First-principles data

amorphous InGaO_x (In/Ga = 1/5), Ga atom (bonded to 4 O; 2.28 Å from the defect) at an O vacancy (charge +2; the missing O was bonded to 3 Ga; nearest metals Ga at 2.0 Å, Ga at 2.2 Å, Ga at 2.3 Å, Ga at 3.2 Å and Ga at 3.9 Å); r2SCAN meta-GGA (remark: not checked against measurements; a learned potential made the glass; without the cell's charged background, about 0.2 eV higher per unit of positive charge; with the core hole its sign may differ); Ga 1s binding energy shift in the initial-state approximation, relative to the Ga mean in the pristine film: 0.42 eV; Ga 1s binding energy shift without final-state effects, relative to the same atom in the absence of the defect: 0.69 eV
N on O's site in amorphous In-Ga-Zn oxide (In:Ga:Zn = 2:1:3), at an O site originally bonded to In at 2.10 Å, In at 2.10 Å, Zn at 2.17 Å, In at 2.26 Å; r2SCAN meta-GGA (remark: a learned potential made the glass; not checked against measurements, and a related check on crystals missed; one site in one model); reaction energy for filling the oxygen vacancy with ½N$_2$ (charge state 0 → -1, Fermi level at the CBM, negative if favorable): 0.73 eV; reaction energy for filling the oxygen vacancy with ½N$_2$ (charge state +2 → -1, Fermi level at the CBM, negative if favorable): 1.94 eV
an adlayer of CO on Si-terminated ZrSi2(021) (axes c < a < b), 0.92 nm² cell; harmonic free energies on rev-vdW-DF2 (remark: not checked against measurements; rough, and ignores reactions); θ$_{eq}$ at 200 °C and 10 Pa CO: 0.0 per nm²; θ$_{eq}$ at 300 °C and 10 Pa CO: 0.0 per nm²; θ$_{eq}$ at 400 °C and 10 Pa CO: 0.0 per nm²
TiB$_2$ [P6/mmm], point defect O$_{i}$, energetically preferred site, O with 1 neighboring B; r2SCAN meta-GGA; partial charge on oxygen from Bader analysis: -1.48 e; V$_{Bader}$(O): 7.7 Å^3
loss of AsH$_3$ from GaCl$_3$(AsH$_3$) to give GaCl$_3$ in the gas phase; r2SCAN-D4//ωB97X-D3(BJ) (remark: not checked against measurements); bond strength (BDE, 0 K): 0.56 eV
gaseous n-C6H14, name: hexane; CCSD(T)//ωB97X-D3(BJ); vertical IE: 10.99 eV; AIE: 9.97 eV
reaction AlH(acac)* → Al(acac)* + H* on Al-terminated RuAl(100), acac: acetylacetonate; rev-vdW-DF2 (remark: this method missed its lab check); forward activation barrier from the adsorbed reactant: 1.20 eV
Si(111) with a full monolayer of OH in on-top sites, Si atom (in C3H9Si; bonded to 3 C, and to O of the surface) of the adsorbed product of the step O-H* + SiMe3(NMe2) → O-SiMe3* + HNMe2, areal coverage of 0.87 per square nanometer; PBEsol ΔSCF on r2SCAN+rVV10 geometries (remark: its lab check passed, but had no case like this; an idealized termination; the product may have lower forms); E$_B$(Si 2p3/2) (adsorbate-free surface E$_{vac}$ = 0, calibrated to one experimental line): 105.26 eV; Si 2p3/2 binding energy shift relative to the substrate peak: 1.51 eV
O$_2$ interstitial in amorphous In-Zn oxide with a cation ratio of In:Zn = 1:1, at a site beside a void where it rests at charge 0 as a triplet O2 molecule, with O bonded to Zn at 2.39 Å, and O bonded to Zn at 2.46 Å; HSE06 hybrid DFT (remark: a learned potential made the glass; not checked against measurements, and a related check on crystals missed; one site in one model; includes a lasting rearrangement of the glass); effective electron correlation energy (U): 0.36 eV
gas-phase dissociative ionization e⁻ + MoCl4(OMe) → MoCl4⁺ + OCH3 + 2 e⁻; B2GP-PLYP-D3(BJ)//ωB97X-D3(BJ) (remark: not checked against measurements); thermochemical onset at 0 K: 11.09 eV
Sb-for-Si substitution at the (101) twin interface in MnP-type NiSi, on a Si site at a distance of 3.2 Å from the grain boundary plane, 1 solute atom per 1.01 nm² of boundary; r2SCAN meta-GGA (remark: not checked against measurements); segregation energy from substitutional solution in the NiSi bulk (negative when the solute is bound): -0.25 eV
SiCl$_2$N(C(CH$_3$)(NCH$_3$))(CH$_3$) on CoSi$_2$(111) with Si termination; rev-vdW-DF2; longest Si–Cl bond in the adsorbed species: 2.13 Å
InPtLu [P-62m], r²SCAN geometry; LAK + Boltzmann transport with a constant mean free path (remark: the same calculation in r2SCAN missed its lab check; so anisotropic that a polycrystal's value can lie far from the mean); effective carrier density derived from the magnitude of the averaged Hall coefficient at 295 K: 2.06 ×10²² cm⁻³; 295 K Hall mobility per nm of MFP: 2.05 cm² V⁻¹ s⁻¹
CuAu-ordered AlGaAs$_2$, point defect Mo$_{Al}$, alloy with ordered site occupancies; G0W0@r2SCAN + r2SCAN relaxation energies (remark: less sure for a partly filled d or f shell; not converged with the cell's size; not checked against measurements); (0/−1) thermodynamic transition level above the valence band edge: 1.68 eV
an adatom of Au on free-standing monolayer 2H-MoSe2; HSE06 hybrid DFT (remark: such values missed their lab check); (+1/0) thermodynamic transition level above the valence band edge: 0.38 eV; (+1/0) thermodynamic transition level below the conduction band edge: 1.60 eV; position of the +1/0 defect transition level relative to E$_{vac}$: -5.35 eV; (0/−1) thermodynamic transition level above the valence band edge: 1.71 eV; (0/−1) thermodynamic transition level below the conduction band edge: 0.26 eV; position of the 0/-1 defect transition level relative to E$_{vac}$: -4.01 eV
cubic CaF$_2$, point defect P$_{F}$; DD-RSH-CAM; lower end of the stable charge-state range: -2 e
C-substituted anatase TiO$_2$ (1 C on Ti sites per 8 formula units), stress-free, space group P1, the ideal anatase cell's axes a ≤ b, single domain at 0 K and fixed strain; DFT (PBEsol) (remark: the same calculation in r2SCAN+rVV10 missed its lab check; the cell is polar, so this may be a frozen ferroelectric's response); smallest eigenvalue of the static dielectric tensor: 22.0; second-largest principal static dielectric constant: 37.4; largest eigenvalue of the static dielectric tensor: 44.7
gas-phase dissociative electron attachment e⁻ + SnPhCl3 → SnCl3⁻ + Ph; PBE0-D3(BJ)//ωB97X-D3(BJ) (remark: not checked against measurements); thermochemical onset at 0 K: -0.84 eV
initially bare wurtzite ZnO(10-10) after substituting 2 F for each of 4.5 O per nm², reaction O(surface) + F2(g) → 2 F(surface) + 1/2 O2(g), periodic surface cell, 1.34 nm² in area; rev-vdW-DF2//r2SCAN+rVV10 (remark: not checked against measurements); mean differential reaction energy over the range from zero to this coverage: -4.34 eV
Mo$_2$TaB$_2$ [P4/mbm], r²SCAN geometry; r2SCAN + spin-orbit coupling + Boltzmann transport with a constant mean free path (remark: the same calculation in r2SCAN missed its lab check); effective carrier density derived from the magnitude of the averaged Hall coefficient at 295 K: 2.74 ×10²² cm⁻³; 295 K Hall mobility per nm of MFP: 1.91 cm² V⁻¹ s⁻¹
pseudomorphically strained In$_{0.5}$Ga$_{0.5}$P layer on GaAs(001), int. 2; TASK (remark: the alloy is an ordered stand-in; the same calculation in HSE06 missed its lab check); valence band offset (VBM of GaAs less that of In0.5Ga0.5P): 0.33 eV
diamond (C), point defect Mg$_{i}$, 1×10²⁰ cm⁻³ of defects in the +2 charge state, neglecting phonon-carrier scattering; HSE06 (partly with r2SCAN force constants) + T-matrix and Boltzmann transport (remark: the same calculation in r2SCAN missed its lab check on dopants that give free carriers; from a small supercell, whose images affect the defect strongly); average inverse phonon lifetime due to defects at 4 THz: 0.99 ns⁻¹; average inverse phonon lifetime due to defects at 6 THz: 6.6 ns⁻¹; average inverse phonon lifetime due to defects at 8 THz: 34 ns⁻¹; average inverse phonon lifetime due to defects at 12 THz: 390 ns⁻¹; average inverse phonon lifetime due to defects at 16 THz: 150 ns⁻¹; average inverse phonon lifetime due to defects at 24 THz: 250 ns⁻¹
the gas-phase dissociative ionization e⁻ + WSF3 → WSF2⁺ + F + 2 e⁻; PBE0-D3(BJ)//ωB97X-D3(BJ) (remark: not checked against measurements); thermochemical onset at 0 K: 13.59 eV
reaction SiOCH(CH3)2* → CH3CH(CH3)O* + Si* on Si-terminated C54-TiSi2(111); harmonic transition-state theory on RPBE//rev-vdW-DF2; log10(k$_f$/s⁻¹) at 200 °C: 3.0; log10(k$_f$/s⁻¹) at 300 °C: 4.7; log10(k$_f$/s⁻¹) at 400 °C: 5.8